{"compound": "MnFe₄Co₂Pd", "space_group": "I4/mmm", "method": "r2SCAN", "aggregate compressional wave velocity VP [km/s]": 5.604, "shear sound speed (polycrystalline) [km/s]": 2.999, "elastic Debye temperature θD [K]": 431.0}
{"compound": "Fe4PtPd", "space_group": "F-43m", "method": "MACE-MPA-0 (machine-learned potential)", "aggregate compressional wave velocity VP [km/s]": 4.992, "shear sound speed (polycrystalline) [km/s]": 2.688, "elastic Debye temperature θD [K]": 378.9}
{"compound": "NbMn₄Co", "space_group": "F4̄3m", "method": "PET-OMat-S (machine-learned potential)", "aggregate compressional wave velocity VP [km/s]": 6.138, "shear sound speed (polycrystalline) [km/s]": 2.988, "elastic Debye temperature θD [K]": 435.3}
{"compound": "MoNi₇", "space_group": "Fm3̄m", "method": "MACE-MPA-0 (machine-learned potential)", "aggregate compressional wave velocity VP [km/s]": 6.068, "shear sound speed (polycrystalline) [km/s]": 3.102, "elastic Debye temperature θD [K]": 459.3}
{"compound": "TaRhCoZn", "space_group": "F4̄3m", "method": "r2SCAN", "remark": "doubtful: the cell is unstable against strain in DFT", "aggregate compressional wave velocity VP [km/s]": 5.024, "shear sound speed (polycrystalline) [km/s]": 2.468, "elastic Debye temperature θD [K]": 342.6}
{"compound": "TiNbMn₄", "space_group": "F4̄3m", "method": "MACE-MPA-0 (machine-learned potential)", "aggregate compressional wave velocity VP [km/s]": 5.625, "shear sound speed (polycrystalline) [km/s]": 2.697, "elastic Debye temperature θD [K]": 384.2}
{"compound": "Co₄Mn₃Fe", "space_group": "Im3̄m", "method": "PBEsol", "aggregate compressional wave velocity VP [km/s]": 6.634, "shear sound speed (polycrystalline) [km/s]": 3.660, "elastic Debye temperature θD [K]": 544.1}
{"compound": "monoclinic wolframite-type copper tungstate", "space_group": "P2/c", "method": "PBEsol", "remark": "not the ground state", "aggregate compressional wave velocity VP [km/s]": 4.637, "shear sound speed (polycrystalline) [km/s]": 2.270, "elastic Debye temperature θD [K]": 344.5}
{"compound": "tantalum phosphide", "space_group": "Fm3̄m", "method": "PBEsol", "aggregate compressional wave velocity VP [km/s]": 5.258, "shear sound speed (polycrystalline) [km/s]": 2.701, "elastic Debye temperature θD [K]": 359.1}
{"compound": "NaIn₂Br₃", "space_group": "C2/m", "system": "ordered C2 structure with 50% unlike-atom pairs", "method": "PBEsol", "remark": "doubtful: it relaxed to a cell whose proportions differ from the given one's by over 8%", "aggregate compressional wave velocity VP [km/s]": 2.583, "shear sound speed (polycrystalline) [km/s]": 1.276, "elastic Debye temperature θD [K]": 135.0}
{"compound": "HfAg₄Zn", "space_group": "F4̄3m", "method": "PET-OMat-S (machine-learned potential)", "aggregate compressional wave velocity VP [km/s]": 3.679, "shear sound speed (polycrystalline) [km/s]": 1.810, "elastic Debye temperature θD [K]": 228.0}
{"compound": "KFeTa₂O₆", "space_group": "Fm3̄m", "method": "r2SCAN", "remark": "not the ground state", "aggregate compressional wave velocity VP [km/s]": 7.017, "shear sound speed (polycrystalline) [km/s]": 3.701, "elastic Debye temperature θD [K]": 530.5}